Computed values

At the r2SCAN and r2SCAN+rVV10 level, Janus SnSeS (P3m1, trigonal) (remark: signs depend on the cell's orientation) shows a purely electronic Pockels coefficient r22 of 0.71 pm/V, a purely electronic Pockels coefficient r33 of 1.33 pm/V, a purely electronic Pockels coefficient r51 of 0.47 pm/V and a purely electronic Pockels coefficient r13 of 0.33 pm/V.
At the r²SCAN level, AgMg₂GaS₄ (I4̄2m, tetragonal) (remark: signs depend on the cell's orientation) shows a purely electronic Pockels coefficient r63 of 0.64 pm/V and a purely electronic Pockels coefficient r41 of 0.68 pm/V.
At the r²SCAN level, AgCNH₂S₂ (I4̄2d, tetragonal) (remark: signs depend on the cell's orientation) shows a purely electronic Pockels coefficient r41 of 1.86 pm/V and a purely electronic Pockels coefficient r63 of 1.66 pm/V.
At the r2SCAN and r2SCAN+rVV10 level, ordered Mg₀.₅Cd₀.₅Te (Pmn2₁, orthorhombic) (remark: signs depend on the cell's orientation) shows a purely electronic Pockels coefficient r33 of -3.52 pm/V, a purely electronic Pockels coefficient r13 of 1.59 pm/V, a purely electronic Pockels coefficient r51 of 1.58 pm/V, a purely electronic Pockels coefficient r23 of 1.43 pm/V and a purely electronic Pockels coefficient r42 of 1.40 pm/V.
According to r2SCAN and r2SCAN+rVV10, CuH₁₀C₁₀P₂O₂I (C2, monoclinic) (remark: signs depend on the cell's orientation) has a purely electronic Pockels coefficient r32 of 0.89 pm/V, a purely electronic Pockels coefficient r61 of 1.18 pm/V, a purely electronic Pockels coefficient r12 of 1.10 pm/V, a purely electronic Pockels coefficient r22 of 0.23 pm/V, a purely electronic Pockels coefficient r41 of -0.38 pm/V and a purely electronic Pockels coefficient r63 of -0.35 pm/V.
According to r²SCAN, LiMgAlH₆ (P321, trigonal) (remark: signs depend on the cell's orientation) has a purely electronic Pockels coefficient r41 of 0.00 pm/V and a purely electronic Pockels coefficient r11 of -0.13 pm/V.
At the r²SCAN level, Ca4Bi6O13 (Amm2) (remark: signs depend on the cell's orientation) shows a purely electronic Pockels coefficient r51 of 0.13 pm/V, a purely electronic Pockels coefficient r23 of -0.77 pm/V, a purely electronic Pockels coefficient r33 of -0.31 pm/V, a purely electronic Pockels coefficient r42 of -0.76 pm/V and a purely electronic Pockels coefficient r13 of 0.11 pm/V.
At the r²SCAN level, ordered Ba₀.₅Ca₀.₅Al₂O₄ (Imm2, orthorhombic) (remark: signs depend on the cell's orientation) shows a purely electronic Pockels coefficient r51 of -0.19 pm/V, a purely electronic Pockels coefficient r13 of -0.19 pm/V, a purely electronic Pockels coefficient r42 of -0.21 pm/V, a purely electronic Pockels coefficient r33 of 0.23 pm/V and a purely electronic Pockels coefficient r23 of -0.21 pm/V.
At the r2SCAN and r2SCAN+rVV10 level, cubic zinc telluride (remark: signs depend on the cell's orientation) shows a purely electronic Pockels coefficient r41 of -3.47 pm/V.
At the r²SCAN level, LiGaRh₄O₈ (F4̄3m, cubic) (remark: signs depend on the cell's orientation) shows a purely electronic Pockels coefficient r41 of -0.48 pm/V.
At the r2SCAN and r2SCAN+rVV10 level, BaSrAuBi (F-43m) (remark: signs depend on the cell's orientation) shows a purely electronic Pockels coefficient r41 of 0.52 pm/V.
According to r²SCAN, barium closo-dodecaborate (P31c, trigonal) (remark: signs depend on the cell's orientation) has a purely electronic Pockels coefficient r33 of -2.09 pm/V, a purely electronic Pockels coefficient r51 of 1.04 pm/V, a purely electronic Pockels coefficient r13 of 1.05 pm/V and a purely electronic Pockels coefficient r11 of -0.04 pm/V.
According to r²SCAN, Mg₂ZnS₃ (Cc, monoclinic) (remark: signs depend on the cell's orientation) has a purely electronic Pockels coefficient r33 of 0.90 pm/V, a purely electronic Pockels coefficient r62 of 0.59 pm/V, a purely electronic Pockels coefficient r21 of 0.59 pm/V, a purely electronic Pockels coefficient r11 of -0.57 pm/V, a purely electronic Pockels coefficient r42 of -0.43 pm/V and a purely electronic Pockels coefficient r23 of -0.44 pm/V.
According to r2SCAN and r2SCAN+rVV10, diarsenic trioxide (P2₁, monoclinic) (remark: signs depend on the cell's orientation) has a purely electronic Pockels coefficient r22 of 0.22 pm/V, a purely electronic Pockels coefficient r12 of 0.03 pm/V, a purely electronic Pockels coefficient r32 of -0.04 pm/V, a purely electronic Pockels coefficient r61 of 0.02 pm/V, a purely electronic Pockels coefficient r52 of 0.09 pm/V and a purely electronic Pockels coefficient r63 of 0.08 pm/V.
According to r2SCAN and r2SCAN+rVV10, Sr₉As₄S₁₅ (R3m, rhombohedral) (remark: signs depend on the cell's orientation) has a purely electronic Pockels coefficient r33 of 4.58 pm/V, a purely electronic Pockels coefficient r51 of 0.58 pm/V, a purely electronic Pockels coefficient r13 of 0.57 pm/V and a purely electronic Pockels coefficient r22 of -0.12 pm/V.
According to r2SCAN and r2SCAN+rVV10, Sr₄BiPO (I4mm, tetragonal) (remark: signs depend on the cell's orientation) has a purely electronic Pockels coefficient r13 of 0.46 pm/V, a purely electronic Pockels coefficient r33 of -0.80 pm/V and a purely electronic Pockels coefficient r51 of 0.49 pm/V.